Computed values

At the r²SCAN level, CdTlZr$_{4}$C$_{2}$ (P$\bar{6}$m2) shows a cell volume per atom of 18.5 Å^3/atom.